First-principles data

Compound, Symmetry, Method, Remark, Formation energy from the elements [eV per atom]
orthorhombic Zr3Ti3Te4, Amm2, optB88-vdW, doubtful: it includes the strain energy of another functional's geometry, -0.58
tetragonal RuNi5Sn2, I4/mmm, MS0, doubtful: it includes the strain energy of another functional's geometry, -0.11
MgZrFe4, F-43m, PET-OMat-S (machine-learned potential), -, -0.17
monoclinic YAgGe2S4, P2/m, DFT-LDA, -, -0.85
tetragonal SrRhSn, P4/nmm, AM05, doubtful: it includes the strain energy of another functional's geometry, -0.59
cubic Rb2RuBr6, Fm-3m, r²SCAN, -, -1.29
monoclinic aluminum orthoniobate (AlNbO4), P2/c, WC, doubtful: it includes the strain energy of another functional's geometry, -3.07
cubic Zr6InAl, Pm-3, r²SCAN, -, -0.28
hexagonal Mg3Y3AgSi2, P-62m, GGA-PBEsol, -, -0.59
hexagonal Mg2HgO3, P-6m2, r²SCAN, -, -1.87
orthorhombic W2IrNi, Pmm2, r²SCAN+rVV10, -, -0.10
tetragonal CaBeSe2, I-42d, r²SCAN, -, -1.44
Ag2Al2Se3S, C2, optPBE-vdW, -, -0.71
orthorhombic Y4AsBiSb2, Cmmm, PET-MAD-S 1.6 (machine-learned potential), -, -1.42
triclinic strontium magnesium molybdenum oxide, -, r²SCAN, -, -2.90
monoclinic Ba4Se2BrCl3, Cm, r²SCAN, -, -2.65
tetragonal Hg5SSe4, I-4, GGA-PBEsol, -, -0.21
monoclinic RbKAuP, P2_1/m, HSE, -, -0.50
cubic TiPtSi, F-43m, r²SCAN, -, -1.06
tetragonal ScPtPdZn, I-4m2, r²SCAN-L, doubtful: it includes the strain energy of another functional's geometry, -0.88
quaternary Heusler MnCoNiSn, -, r²SCAN+rVV10, -, -0.27
hexagonal Y3Cu2PdIn3, P-62m, TM, -, -0.57
orthorhombic In3Ga2AlP6, C222, r²SCAN, -, -0.46
tetragonal Mg3Ru2Ag, P4/mmm, GGA-PBEsol, -, 0.11
tetragonal Mg2ZrAu4Ge, P4/mmm, DFT-LDA, -, -0.44
monoclinic Si2STe3, Cm, rVV10, -, -0.13
orthorhombic NbW3CN3, Amm2, HSE, -, -0.41
rhombohedral Sr2LaTaO6, R-3, SevenNet-l3i5+D3(BJ) (machine-learned potential), -, -3.17
orthorhombic CsRbPdH4, Pmmm, r²SCAN+SOC, -, -0.33
rhombohedral Cd2AlIn3O8, R-3m, HSE, -, -1.73
HfMo, Cmm2, PET-OMAD-S (machine-learned potential), -, 0.09
cubic TiZr3, Pm-3m, HSE, doubtful: it includes the strain energy of another functional's geometry, 0.15